Simulation summary

Task: estimate the r²SCAN on HSE06 geometries result for a Ni_Ti center in anatase TiO2 (charge +1, spin 1/2, about Cs symmetry, nucleus: Ti with 6 O at 1.93 to 1.98 Å, 5.55 Å from the atom with the most spin) (remark: not checked against measurements; a lower, rearranged state exists).
Answer: CQ(⁴⁷Ti) 7.91 MHz

Task: estimate the harmonic transition-state theory on rev-vdW-DF2 result for the reaction Rh(MeCp)(chd)* → Rh(chd)* + (MeCp)* on Rh(100) (chd: 1,3-cyclohexadiene) (remark: this method missed its lab check on barriers; the path may rise further; only an estimate, as no saddle converged).
Answer: log10 kb (s⁻¹ per site, unit coverages) at 300 °C -14.6 and log10 of the reactive uptake coefficient per gas-surface collision at T = 300 °C 0.0

Q: What does DD-PBE0 on HSE06 geometries give for Y_Zr–Y_Zr in zircon (ZrSiO4) (charge -1, spin 1/2, about Cs symmetry, nucleus: Zr with 8 O at 2.12 to 2.30 Å, 4.1 Å from the atom with the most spin)?
A: The e²qQ/h (⁹¹Zr) is -23.0 MHz and the integrated spin magnetization in the atom's Voronoi volume is 0.000 electrons.

Task: estimate the PBEsol ΔSCF on r²SCAN+rVV10 geometries result for a Cl atom (in Cl5Si2; bonded to Si; one of 5 alike) of the adsorbed product of the step O-H* + Si2Cl6 → O-Si(SiCl3)Cl2* + HCl (SiCl3 = trichlorosilyl) on Si0.5Ge0.5(100) with OH and H coadsorbed at the Si and Ge sites, respectively, of every dimer, on alternate sides of the row (coverage 0.82 × 10¹⁴ cm⁻²) (remark: not checked against measurements; one random arrangement of the alloy; the product may have lower forms).
Answer: Cl 2p3/2 binding energy shift relative to Cl bonded to Si in gas-phase Si2Cl6 -1.62 eV

Q: What does HSE06 on r²SCAN geometries give for an extra W atom in organosilicate low-k glass (SiCOH) with one methyl group bonded to each Si (EF = E_CBM − Eg/2) (remark: not checked against measurements; the glass is a bond-switching model; no lower charge was tried)?
A: The charge state with the lowest formation energy is 0.00 e.

Q: What does HISS give for P_N–Ca_Ga in GaN (net spin moment: 0 μB for charge +3, 1 μB for charge +2, metastable defect configuration for charge +3) (remark: it has rearranged away from the named sites; one charge is never the lowest (negative U); the same atoms are lower as another defect; such values missed their lab check)?
A: The Eem^vert (e⁻ capture, initial q = +3) is 3.00 eV and the vertical photoionisation energy for hole release from charge state +3 is 1.06 eV.

Task: estimate the rev-vdW-DF2 result for Al-terminated NiAl(100) slab with adsorbed cyclo[C(CHCH2)CHCHCHCH] (remark: this method missed its lab check).
Answer: formation energy w.r.t. CH4(g) + H2(g) 5.05 eV

Q: What does TASK give for a Ge vacancy near the interface of pseudomorphic Si0.5Ge0.5 on Si(001) (3.5 Å into the Si0.5Ge0.5 from interface 1) (remark: one site in one model; a nearby site is lower; a lower state of another sort isn't counted; the same calculation in HSE06 missed its lab check)?
A: The 0/-1 CTL relative to the Si0.5Ge0.5 VBM is 0.18 eV.

Q: What does r2SCAN meta-GGA give for a Ga atom (bonded to 4 O at 1.82 to 1.91 Å) (the higher in coupling of 2 such) in amorphous GaZnO_x (Ga/Zn = 5/1) (defect-free quenched configuration #3) (remark: such values missed their lab check; a learned potential made the glass)?
A: The quadrupole interaction constant C_Q of the ⁷¹Ga nucleus is 18.8 MHz and the asymmetry ηQ of the quadrupole coupling tensor is 0.37.

Q: What does RPBE//rev-vdW-DF2 give for cyclo[CCH(O)CHCHCH]* → cyclo[CCHCHCHCH]* + O* on Cu(111)?
A: The activation energy (Ea) relative to the adsorbed reactant state is 0.79 eV.

Task: estimate the rev-vdW-DF2 result for SiH2I2_ads → SiH2I_ads + I_ads on silicon-terminated Mo5Si3(110) (remark: not checked against measurements).
Answer: reaction energy relative to isolated adsorbed species, without coadsorbate interactions -0.87 eV

Task: estimate the TASK on r²SCAN+rVV10 geometries result for a short-circuited RuAl/KNbO3/RuAl (001) heterostructure with Ru-terminated RuAl and with KNbO3 in the tetragonal P4mm phase (16-cation-plane film, NbO2-terminated at the bottom and KO-terminated at the top, RuAl (CsCl type) strained to the film in-plane lattice, sharp interfaces, single domain, polarization up, toward the top electrode) (remark: the same calculation in HSE06 missed its lab check; the electrode is strained by up to 5.8%; sensitive to the k-mesh; carriers spilled into the film in r2SCAN+rVV10, so barriers and fields reflect a pinned band edge, not the interface).
Answer: electron barrier height for polarization directed away from the interface 0.67 eV, n-type SBH (polarization into the interface) -0.26 eV, EF − EV at the interface that the polarisation points away from 1.77 eV and EF − EV at the interface that the polarisation points towards 2.69 eV